First-principles data

formula & space group & system & method & remark & result \\
\hline
Ta$_4$Al$_3$ & No. 191 & Hf at the Ta position (HfTa) (8-fold site), substitution level 1/16 & r²SCAN & - & a 5.128 Å; lattice constant c 5.127 Å; average nearest-neighbor distance at the 8-coordinate dopant site 2.835 Å; relative variation of the volume per atom 0.776 % \\
SrPdNiGa$_5$(100) slab & No. 44 & slab thickness = 10.0 Å & r²SCAN & - & average distance from each atom to its closest neighbor 2.498 Å; slab thickness between the outermost nuclei 8.682 Å; shortest interatomic distance 2.259 Å \\
Sr2Mg5In3 & P-4m2 & neutral In-on-Mg antisite (site 1 of 4), 30-atom cell, from the pure elements & PET-OMat-S (machine-learned potential) & - & defect formation energy -0.53 eV \\
Ta$_2$NbMoSe$_8$ & No. 44 & P at the Se position (PSe) (site 4 of 4), substitution level 1/16 & HSE06+D3(BJ) & doubtful: the cells may differ in a second way, such as a distortion that only some of them made, so their differences needn't come from the stated change & average DOS within approximately ±0.4 eV of the Fermi level 0.353 states/eV per atom \\
TiS2 & I41/amd & Re substituting for Ti, 1 in 8 & r²SCANh & - & theoretical gap between the highest occupied and lowest unoccupied levels 0.000 eV \\
B-Ta$_2$O$_5$ & - & In at the Ta position (InTa), substitution level 1/8 & r²SCAN & - & total spin moment per cell 2 Bohr magnetons; maximum local spin moment 0.754 Bohr magnetons \\
PdCuGaO$_4$ & No. 74 & neutral Ga on the Cu site (GaCu), pure-element reservoirs, 28-atom supercell & r²SCAN+D3(BJ)-ATM & - & defect formation energy -2.11 eV \\
LaI$_3$ & No. 63 & isolated sheet, thickness 1 layer & HSE06+D3(BJ) & - & electron affinity (EA) 3.58 eV \\
SrMg$_2$In$_9$ & No. 123 & neutral Mg on the In site (MgIn) (site 4 of 4), calculated in a cell of 24 atoms & r²SCAN & - & average outward relaxation of the first-neighbor shell around the defect -0.050 Å; maximum change in position of a host atom 0.519 Å \\
AlSnO$_3$(10$\bar{1}$0) slab & No. 162 & slab thickness = 8.6 Å & LDA & - & electron affinity (EA) 5.26 eV \\
Fr$_2$PtI$_6$ & - & thin film exposing the (111) face, ~13 Å thick, indexed on the ordered crystal's axes & HSE06 & - & electron affinity (EA) 4.43 eV \\
Ta$_2$RuPt(001) slab & No. 12 & slab thickness = 14.5 Å & HISS+SOC & - & theoretical bandgap 0.00 eV \\
SrMgAg$_2$Zn$_2$ & No. 164 & - & MVS & - & average DOS within approximately ±0.2 eV of the Fermi level 0.400 states/eV per atom \\
AuSb & No. 62 & - & SevenNet-l3i5 (machine-learned potential) & - & volume per atom 23.3 Å³ per atom \\
Ca$_2$Zn$_7$In & No. 115 & Ni at the Zn position (NiZn) (site 3 of 5), dopant: Ni, 7.14% & r²SCAN & - & a 4.174 Å; lattice constant c 10.97 Å; average nearest-neighbor distance at the 4-coordinate dopant site 2.491 Å; relative variation of the volume per atom -1.852 % \\
TeSe2 & - & sheet & SG4 & - & ionization energy 5.48 eV \\
FePt$_2$(101) slab & No. 139 & slab thickness = 13.2 Å & HSEsol & - & average DOS within approximately ±0.2 eV of the Fermi level 0.351 states/eV per atom; spin polarization near E$_F$ -16.56 %; maximum local spin moment 3.704 Bohr magnetons \\
Sb$_5$Se$_8$ & No. 216 & - & r²SCAN+D4+SOC & doubtful: it includes the strain energy of another functional's geometry & formation enthalpy -0.18 eV/atom \\
Rb5CoTeO2 & P4/mmm & Ca substituting for Rb (10-fold site), 1 in 20 & r²SCAN & doubtful & substitution energy 0.20 eV \\
PdNiGe & No. 129 & Ga at the Ni position (GaNi), substitution level 1/8 & r²SCAN & - & a 3.629 Å; lattice constant c 6.285 Å; average nearest-neighbor distance at the 8-coordinate dopant site 2.533 Å; relative variation of the volume per atom 2.231 % \\
La2Zn3AlGe4 & C222 & Ni substituting for Ge (site 1 of 3), 1 in 12 & SOGGA & doubtful: it includes the strain energy of another functional's geometry & substitution energy -0.67 eV \\
BeCd3Te4 & I-42m & (100) surface, 6.3 Å film & PBEsol & - & E$_{surf}$ 0.72 J/m2 \\
Ti$_2$Pd$_2$Sn(10$\bar{1}$1) slab & No. 166 & slab thickness = 11.1 Å & r²SCAN & - & average DOS within approximately ±0.2 eV of the Fermi level 0.591 states/eV per atom; spin polarization near E$_F$ 32.14 %; maximum local spin moment 1.261 Bohr magnetons \\
P$_2$S$_3$ & No. 31 & - & MACE-MPA-0+D3(BJ) (machine-learned potential) & doubtful: it relaxed to a cell whose proportions differ from the given one's by over 8% & volume per atom 24.5 Å³ per atom \\
BeCd$_2$O$_3$ & No. 36 & - & PBEsol & - & hole effective mass (harmonic mean over directions) 2.177 mₑ; Hill shear modulus 39.86 GPa; Hill Young's modulus E$_H$ 108.8 GPa; Poisson's ratio (Hill) 0.365; speed of sound (longitudinal, polycrystalline) 5.367 km s⁻¹ \\
Cd8Zr3TiO16 & P2 & - & PBEsol & - & strong optical absorption onset E$_{onset}$ at 10 μm⁻¹ 3.023 eV; power reflection coefficient at 589 nm 18.13 %; refractive index at 589 nm 2.483; extinction coefficient κ (λ = 589 nm) 0.019; refractive index at 193 nm 1.960; extinction coefficient κ (λ = 193 nm) 1.098 \\
Ti$_2$Mo & No. 139 & - & PBEsol & - & formation enthalpy -0.06 eV/atom \\
Zr$_2$Ti$_5$NiSi$_8$ & No. 6 & neutral Ti on the Si site (TiSi) (site 8 of 8), calculated in a cell of 32 atoms & PBEsol & - & average DOS within approximately ±0.4 eV of the Fermi level 0.617 states/eV per atom \\
Tl$_4$ZrTe$_4$(110) slab & No. 12 & slab thickness = 8.1 Å & PBEsol & - & electron affinity (EA) 3.78 eV \\
Ba$_4$Mg$_4$Si$_3$Ge & No. 6 & - & PBEsol & - & Hill shear modulus 24.68 GPa; Hill Young's modulus E$_H$ 60.86 GPa; highest zone-center phonon frequency of the computed cell 254.3 cm-1; ΔH$_{mix}$ relative to BaMgSi (Pnma) and BaMgGe (Pnma) 0.119 meV per atom; Poisson's ratio (Hill) 0.233; speed of sound (longitudinal, polycrystalline) 4.152 km s⁻¹ \\
ZrVS$_4$(010) slab & No. 7 & slab thickness = 18.1 Å & HSE03 & - & net magnetic moment μ 0.17 μB/atom \\
In2Al2PAs3 & Cmm2 & - & LDA & - & formation enthalpy -0.35 eV/atom \\